With r2SCAN meta-GGA, we obtain for Sc4Si2C [C2/m] a mean Bader charge on scandium atoms of 1.48 e, a mean Bader charge on silicon atoms of -1.79 e and a mean Bader charge on carbon atoms of -2.33 e.
Calculations on MgZr6N [P-1] with r2SCAN meta-GGA yield a mean Bader charge on magnesium atoms of 1.29 e, a mean Bader charge on zirconium atoms of 0.12 e and a mean Bader charge on nitrogen atoms of -2.02 e.
Calculations on Tm5Re2O12 [C2/m, No. 12] with r2SCAN meta-GGA yield a mean Bader charge on thulium atoms of 2.22 e, a mean Bader charge on rhenium atoms of 2.29 e and a mean Bader charge on oxygen atoms of -1.31 e.
Calculations on beta-GeSe2 [P21/c] with r2SCAN+rVV10 yield a mean Bader charge on germanium atoms of 1.02 e and a mean Bader charge on selenium atoms of -0.51 e.
With r2SCAN+rVV10, we obtain for Rh(NH3)3Cl3 [P2_1/m, No. 11] a mean Bader charge on rhodium atoms of 1.11 e, a mean Bader charge on nitrogen atoms of -1.09 e, a mean Bader charge on hydrogen atoms of 0.44 e and a mean Bader charge on chlorine atoms of -0.61 e.
With r2SCAN meta-GGA, we obtain for Zr2V3Co [Amm2] a mean Bader charge on zirconium atoms of 1.11 e, a mean Bader charge on vanadium atoms of -0.27 e and a mean Bader charge on cobalt atoms of -1.42 e.
Calculations on BaHgPa2O7 [I-4m2] with r2SCAN meta-GGA yield a mean Bader charge on barium atoms of 1.60 e, a mean Bader charge on mercury atoms of 1.05 e, a mean Bader charge on protactinium atoms of 2.96 e and a mean Bader charge on oxygen atoms of -1.22 e.
Calculations on C5H14N2O7Se2V [P21] with r2SCAN+rVV10 yield a mean Bader charge on nitrogen atoms of -1.16 e, a mean Bader charge on hydrogen atoms of 0.20 e, a mean Bader charge on vanadium atoms of 2.09 e, a mean Bader charge on carbon atoms of 0.23 e, a mean Bader charge on oxygen atoms of -1.12 e and a mean Bader charge on selenium atoms of 2.06 e.
With r2SCAN meta-GGA, we obtain for KBeScS3 [Cmcm, No. 63] a mean Bader charge on potassium atoms of 0.84 e, a mean Bader charge on beryllium atoms of 1.67 e, a mean Bader charge on scandium atoms of 1.88 e and a mean Bader charge on sulfur atoms of -1.46 e.
Calculations on C11H7N5 [Cc, No. 9] with r2SCAN+rVV10 yield a mean Bader charge on carbon atoms of 0.32 e, a mean Bader charge on hydrogen atoms of 0.09 e and a mean Bader charge on nitrogen atoms of -0.83 e.
Calculations on SrHgSn [P6_3mc, No. 186] with r2SCAN meta-GGA yield a mean Bader charge on strontium atoms of 1.39 e, a mean Bader charge on mercury atoms of -0.80 e and a mean Bader charge on tin atoms of -0.60 e.
With r2SCAN meta-GGA, we obtain for Sr2Os3B5 [C2, No. 5] a mean Bader charge on strontium atoms of 1.37 e, a mean Bader charge on osmium atoms of -0.42 e and a mean Bader charge on boron atoms of -0.29 e.
With r2SCAN+rVV10, we obtain for Cs2CuICl6 [I4/mmm, No. 139] a mean Bader charge on cesium atoms of 0.90 e, a mean Bader charge on copper atoms of 0.96 e, a mean Bader charge on iodine atoms of 0.59 e and a mean Bader charge on chlorine atoms of -0.56 e.
Calculations on GdZnGe [P6_3/mmc, No. 194] with r2SCAN meta-GGA yield a mean Bader charge on gadolinium atoms of 1.53 e, a mean Bader charge on zinc atoms of -0.31 e and a mean Bader charge on germanium atoms of -1.22 e.
Calculations on RbLi2ScSb2 [P-3m1, No. 164] with r2SCAN+rVV10 yield a mean Bader charge on rubidium atoms of 0.73 e, a mean Bader charge on lithium atoms of 0.85 e, a mean Bader charge on scandium atoms of 1.56 e and a mean Bader charge on antimony atoms of -1.99 e.
Calculations on CaPdAl11 [C2/m, No. 12] with r2SCAN meta-GGA yield a mean Bader charge on calcium atoms of 1.34 e, a mean Bader charge on palladium atoms of -2.70 e and a mean Bader charge on aluminum atoms of 0.12 e.